Calculated properties

| Formula | Space group | Method | Result |
|---|---|---|---|
| tetragonal PtRh₄Co | P4/mmm | DFT (r2SCAN) | d_NN(Co–Rh) 2.59 Å; nearest-neighbour spacing d(Rh–Rh) 2.69 Å; nearest-neighbour spacing d(Pt–Pt) 2.70 Å |
| monoclinic BeAgKCl₄ | P2₁/m | r2SCAN+rVV10 | d_NN(Be–Cl) 2.00 Å; d_NN(Ag–Cl) 2.65 Å; d_NN(K–Cl) 3.05 Å |
| Y2VRu3 | P63/mmc | DFT (r2SCAN) | d_NN(V–Ru) 2.51 Å; d_NN(Y–Ru) 2.87 Å |
| monoclinic Ra₂YbB₂O₆ | C2/m | DFT (r2SCAN) | d_NN(B–O) 1.39 Å; d_NN(Yb–O) 2.34 Å; d_NN(Ra–O) 2.84 Å |
| tetragonal AlFeCo₂ | P4/mmm | DFT (r2SCAN) | d_NN(Co–Al) 2.45 Å; d_NN(Co–Fe) 2.45 Å |
| trigonal Mo₂CrRbO₈ | P-3m1 | r2SCAN+U | d_NN(Mo–O) 1.72 Å; d_NN(Cr–O) 1.96 Å; d_NN(Rb–O) 3.01 Å |
| La6Bi2SbTe3 | C2/m | r2SCAN+rVV10 | d_NN(La–Sb) 3.21 Å; d_NN(La–Bi) 3.26 Å; d_NN(La–Te) 3.27 Å |
| RhZn5 | Immm | DFT (r2SCAN) | nearest-neighbour spacing d(Zn–Zn) 2.44 Å; d_NN(Rh–Zn) 2.62 Å |
| monoclinic Pa₂ThNa₂Te₆ | C2/m | r2SCAN+rVV10 | d_NN(Pa–Te) 3.12 Å; d_NN(Th–Te) 3.15 Å; d_NN(Na–Te) 3.18 Å |
| monoclinic Zr₂FeS₄ | Cm | DFT (r2SCAN) | d_NN(Fe–S) 2.24 Å; d_NN(Zr–S) 2.52 Å |
| Mg4NiCu | P6222 | DFT (r2SCAN) | d_NN(Ni–Cu) 2.58 Å; d_NN(Mg–Ni) 2.66 Å |
| Sr2Rh3PdBi4 | P-4m2 | r2SCAN+rVV10 | d_NN(Rh–Bi) 2.65 Å; d_NN(Pd–Bi) 2.73 Å; d_NN(Sr–Rh) 3.51 Å |